Compound & Space group & Method & Remark & Result \\
\hline
CsCo2RhCl8 & R-3 & r²SCAN+U+rVV10 & - & μ_Co 2.55 μB; μ_Rh 0.04 μB \\
Sr2PtN2 & I4/mmm & r²SCAN & - & average Bader volume of Sr 17.7 Å3; average Bader volume of Pt 26.1 Å3; average Bader volume of N 16.9 Å3 \\
Fe2Pd6Ag & C2/m & r²SCAN & - & calculated band gap E_g 0.00 eV \\
K2Hg3Te2 & C2/m & r²SCAN+rVV10 & - & E(VB) − E(VB−1) 0.16 eV \\
WPd6Au & P4/mmm & r²SCAN & metallic, and in good metals electrons carry most of the heat & K/μ 2.56; longitudinal sound velocity 4.67 km/s; transverse elastic wave velocity v_t 2.37 km/s; Debye sound velocity v_D 2.65 km/s; T_D 319 K; lower limit of lattice thermal conductivity 0.85 W/(m·K) \\
Ca2Ni2Sn & Immm & HSE & - & calculated band gap E_g 0.00 eV \\
Sr2RhIrGe2 & Ibam & r²SCAN+rVV10 & - & unscreened free-carrier plasma energy ħω_p 3.28 eV; lowest bare plasma energy over all polarisations 2.86 eV; energy of the lowest-lying plasmon 12.37 eV; opaque-surface solar absorptance α_sol 53 %; T_lum (film thickness 10 nm) 39 %; energy width ΔE of the hyperbolic window 0.00 eV \\
BaCe2NpN5 & Immm & r²SCAN & - & avg. Bader charge (Ba) 1.45 e; avg. Bader charge (Ce) 1.96 e; avg. Bader charge (Np) 2.27 e; avg. Bader charge (N) -1.53 e \\
ZrRhIrZn & F-43m & r²SCAN & - & PDOS(E_F) of zirconium 4d orbitals per eV per atom of Zr 0.14; PDOS(E_F) of rhodium 4d orbitals per eV per atom of Rh 0.14; PDOS(E_F) of iridium 5d orbitals per eV per atom of Ir 0.097; PDOS(E_F) of zinc 3d orbitals per eV per atom of Zn 0.003 \\
LaCo2Al2B & P4/mmm & r²SCAN & - & magnetic moment per atom 0.26 μB per atom \\
Pd3PtAu2 & P4/mmm & r²SCAN & - & logarithmic derivative of the magnetic moment with respect to volume 0.59; bulk modulus −V(∂P/∂V) 185 GPa \\
K2Na4BiSb & P-6m2 & HSE & - & calculated band gap E_g 0.46 eV \\
Sc6CP2Se3 & C2/m & r²SCAN & - & cell volume per atom 18.6 Å³ per atom \\
ErPtAs & P6_3/mmc & r²SCAN & - & mean imaginary part of the interband dielectric function from 800 to 2500 nm 23 \\
Zr6PtAl2 & P-62m & r²SCAN & - & wavelength of the dip in reflectivity 520 nm; R at the reflectance dip 52 % \\
MgRu3B4 & Cmcm & r²SCAN & - & cell volume per atom 10.3 Å³ per atom \\